According to DFT (PBEsol), Na4BN2Cl [P4/mmm] (on the lattice of Cu4BN2Cl) (remark: without LO-TO splitting) has a highest Γ-point phonon frequency of 1668 1/cm.